Simulation summary

| compound | case | theory | electron affinity χ [eV] |
|---|---|---|---|
| indium(II) sulfide (InS) | 2D slab, 2L, parallel orientation, S eclipsing S | DFT-LDA | 5.03 |